Computed values

crystal & case & functional & remark & result \\
\hline
a-HfSiO₄ & one H2O molecule, in the limiting constriction of one cell, whose centre lies 1.37 Å from the nearest atom of the undistorted network, shortest contact 1.70 Å for H···O & r²SCAN+rVV10 & a learned potential made the glass; bonds of the glass change; for the intact gas, which may also react with the glass; the barrier is only a lower bound for its path & jump length across the barrier 1.1 Å; max. net displacement of a matrix atom in the diffusion jump 0.9 Å; hopping barrier for that one jump from its shallower minimum, using coarser settings 0.14 eV; activation energy for that single hop out of the deeper well (coarser computational settings) 0.30 eV \\
α-cristobalite SiO₂ (101) with silanol number αOH = 4.9 nm⁻² (single silanols) & N atom (in C4H12N2Si; bonded to 2 C and Si) of the adsorbed product of the step O-SiH(NMe2)2* + H → O-Si(NMe2)2* + H2 (earlier: SiH(NMe2)3 binds at O-H and loses NMe2 as HNMe2), adsorbed at an areal density of 0.61/nm² & r²SCAN ΔSCF on r²SCAN+rVV10 geometries & its lab check passed, but had no case like this; the product may have lower forms & N 1s core-electron binding energy (CEBE) from the adsorbate-free substrate's vacuum level on a scale anchored to one measured line 404.13 eV \\